compound  case  method  remark  result
clean InP(110) surface  reaction P2(g) → P2* (adsorption of a growth species), calculated in a cell of 1.47 square nanometers  RPBE//r2SCAN+rVV10  not checked against measurements  adsorption energy (negative if bound) -0.47 eV
AlMe2Cl adsorbed on amorphous Si3N4 with 4.3 F and 4.3 NH per nm²  intact molecule, surface coverage 0.86 nm^-2  r2SCAN+rVV10  not checked against measurements; one small patch, and a learned potential made the glass; the surface is metastable, as it has a lower form  adsorption energy relative to ½ [AlMe2Cl]2 -0.60 eV